Simulation summary

Within r²SCAN, vacancy-assisted diffusion of substitutional F on O sites in baddeleyite (zirconium(IV) oxide) (path: the lowest for long-range travel within one plane, charge +3) (remark: the pair may not be bound; a rival form or path lies close; not checked against measurements) is found to have a migration energy E_m at ΔV/V_0 = -1.5% (hydrostatic) of 1.211 eV, a migration energy E_m at ΔV/V_0 = +1.5% (hydrostatic) of 1.315 eV, a migration energy at -2% biaxial strain in the (001) plane of 1.227 eV, a migration energy at +2% biaxial strain in the (001) plane of 1.257 eV, a migration energy at -1% strain under uniaxial stress along [100] of 1.251 eV and a migration energy at +1% strain under uniaxial stress along [100] of 1.282 eV.
Within r²SCAN, vacancy-assisted diffusion of substitutional Si on Ti sites in anatase titanium(IV) oxide (path: the lowest for long-range travel along one line, charge -4) (remark: a rival form or path lies close; not checked against measurements) is found to have a migration energy E_m at ΔV/V_0 = -1.5% (hydrostatic) of 2.307 eV, a migration energy E_m at ΔV/V_0 = +1.5% (hydrostatic) of 2.195 eV, a migration energy at -2% biaxial strain in the (001) plane of 1.865 eV, a migration energy at +2% biaxial strain in the (001) plane of 2.590 eV, a migration energy at -1% strain under uniaxial stress along [100], most favorable orientation of 2.191 eV and a migration energy at +1% strain under uniaxial stress along [100], most favorable orientation of 2.331 eV.